Simulation summary

At the HSE12 level, AsAuCa in P-62m (remark: doubtful: it includes the strain energy of another functional's geometry) shows a total-energy difference E − E_P-6m2 of 12.20 meV/atom. According to DFT (PBEsol), Ca3Hf4Sb8Sr in R-3m (at 4 GPa) has an electronic DOS in a window of about ±0.4 eV centered on the Fermi energy of 0.251 states/eV per atom. According to hybrid DFT (HSE06), Al5Sb3Se3 in Pmm2 (+0.8% [010] uniaxial strain) has a calculated band-gap energy of 1.45 eV. According to PET-MAD-S 1.6 (machine-learned potential), HfRuTa6 in I4/mmm has a lowest ω_opt(Γ) (< 0 if imaginary) of 88.06 cm-1. At the DFT (PBEsol) level, Pb6SSe4Te in P3m1 (+2.4% biaxial strain in the (0001) plane, other dimensions held) (remark: doubtful: the gap is so narrow that the bands may be inverted) shows a hole eff. mass (directional harmonic avg.) of 0.126 mₑ. At the DFT (r2SCAN) level, ZnNbVO6 in Cm shows a hole eff. mass (directional harmonic avg.) of 1.542 mₑ. At the optB86b-vdW+U level, Cu2CdSiSe4 in I-42m shows a hole eff. mass (directional harmonic avg.) of 0.217 mₑ. At the hybrid DFT (HSE06) level, Ag2BaGa3 in P6/mmm shows a lowest ω_opt(Γ) (< 0 if imaginary) of 59.42 cm-1. At the DFT (PBEsol) level, LiVTe2 in P63/mmc (on the lattice of LiNbTe2) shows a compression modulus of 42 GPa. According to DFT (PBEsol), B7As3Sb4 in R3 (-1.2% biaxial strain in the (0001) plane) has a hole eff. mass (directional harmonic avg.) of 0.235 mₑ, an E(ε) − E(0) of 4.566 meV/atom and a mean in-plane normal stress in the tension-positive convention of -3.856 GPa. At the MS1 level, AlY2Zn in P4/mmm shows an electronic DOS in a window of about ±0.2 eV centered on the Fermi energy of 0.521 states/eV per atom and an average vF of 4.000 10⁵ m/s. According to DFT (r2SCAN), AgCd in Pm-3m (remark: without LO-TO splitting) has a highest-frequency Γ mode without LO–TO splitting of 130 cm-1. At the MACE-MPA-0 (machine-learned potential) level, TiMoCo4Ag2 in P-4m2 shows a lowest ω_opt(Γ) (< 0 if imaginary) of 88.58 cm-1. According to DFT (r2SCAN), Pb6S2SeTe3 in Pmmm (remark: doubtful) has an electron band mass of 0.17 mₑ. At the LDA (VWN) level, Cu4Pt3 in R3m shows an electronic DOS in a window of about ±0.2 eV centered on the Fermi energy of 0.509 states/eV per atom. At the r²SCAN+D3(BJ) level, 1T-NbTe2 in P-3m1 (-1.6% uniaxial strain along [11-20]) shows an electronic DOS in a window of about ±0.2 eV centered on the Fermi energy of 0.615 states/eV per atom, an average vF of 4.679 10⁵ m/s, an E(ε) − E(0) of 2.037 meV/atom and a uniaxial stress (tension positive) of -1.555 GPa. According to hybrid DFT (HSE06), CaF6InV in P312 has a calculated band-gap energy of 3.41 eV. According to DFT (r2SCAN), AlGa5N2P4 in P3m1 has a volume of 17.2 Å3/atom. At the DFT (r2SCAN) level, thortveitite-type indium disilicate (-4.5% (010) biaxial strain, out-of-plane dimension fixed) shows an E(ε) − E(0) of 69.63 meV/atom and a mean in-plane normal stress in the tension-positive convention of -21.98 GPa. At the PET-OMat-S (machine-learned potential) level, Ag3FeGa2S5Se in P1 (remark: without LO-TO splitting) shows a highest-frequency Γ mode without LO–TO splitting of 343 cm-1. At the HISS level, AgGa2Sc2 in P4/mbm shows an electronic DOS in a window of about ±0.2 eV centered on the Fermi energy of 0.458 states/eV per atom, a Hill-averaged shear modulus GH of 62.01 GPa, a Young's modulus (Voigt–Reuss–Hill average) of 150.9 GPa, an elastic constant C11 of 163.4 GPa, an elastic constant C12 of 40.88 GPa and an elastic constant C13 of 63.31 GPa. At the vdW-DF2 level, CdHg3Se4 in R3m shows an elastic constant C44 of 8.86 GPa, a Poisson's ratio (Voigt–Reuss–Hill average) of 0.364, a polycrystalline longitudinal sound velocity of 2.745 km/s, an aggregate shear-wave velocity VS of 1.268 km/s and a θD from elastic constants of 131.7 K. At the DFT (LDA) level, Ag4Fe2SSe7Sn2 in Pm (at 2 GPa) shows a calculated band-gap energy of 0.00 eV. According to RPA@r²SCAN, PPtY in P-6m2 has an E_f of -1.44 eV/atom. At the DFT (r2SCAN) level, AuBiNi2 in F-43m shows an E_f of 0.40 eV/atom. At the hybrid DFT (HSE06) level, O2Pb2Se2Zr in I4/mmm (+1% [110] uniaxial strain) shows a calculated band-gap energy of 1.77 eV. According to DFT (LDA), Hf4S10Zr in C2/m (+4.5% [010]/[001] shear strain) has a hole eff. mass (directional harmonic avg.) of 0.742 mₑ. At the DFT (r2SCAN) level, Mn2CuCd in F-43m shows a net magnetization of 0.03 μB/atom. According to HSE12, B4InMg in P6/mmm has an electronic DOS in a window of about ±0.2 eV centered on the Fermi energy of 0.097 states/eV per atom. According to DFT (r2SCAN), AgAl5NiRh in P3m1 has an electronic DOS in a window of about ±0.2 eV centered on the Fermi energy of 0.220 states/eV per atom. According to DFT (r2SCAN), ClCuLaO7Ta2 in P4/mmm has an E_f of -2.81 eV/atom. At the DFT (PBEsol) level, Ag3MnSe4 in I-42m (ferromagnetic (110) sheets with alternating magnetization) shows a net magnetization of 0.00 μB/atom.